{"compound": "InSnRbCl6", "space_group": "P312", "system": "(11-20) facet, 7.0 Å film", "method": "DFT (r2SCAN)", "mean distance to the nearest neighbour [Å]": 2.544, "distance between the film's outermost nuclei [Å]": 5.719, "shortest distance between two atoms [Å]": 2.363}
{"compound": "In4Se3S", "space_group": "Pm", "system": "2D sheet, 1 layer", "method": "HSE06+D3", "mean distance to the nearest neighbour [Å]": 2.602, "height between the outermost atoms [Å]": 5.397, "lattice constant a [Å]": 3.985, "lattice constant b [Å]": 13.80}
{"compound": "NiPtHf2Si2", "space_group": "R3m", "system": "(11-20) facet, 10.4 Å film", "method": "DFT (r2SCAN)", "mean distance to the nearest neighbour [Å]": 2.453, "distance between the film's outermost nuclei [Å]": 8.558, "shortest distance between two atoms [Å]": 2.325}
{"compound": "gallium(III) antimonide", "space_group": "I-4m2", "system": "(1 0 0) facet, 5.5 Å film", "method": "DFT (r2SCAN)", "mean distance to the nearest neighbour [Å]": 2.899, "distance between the film's outermost nuclei [Å]": 3.424, "shortest distance between two atoms [Å]": 2.899}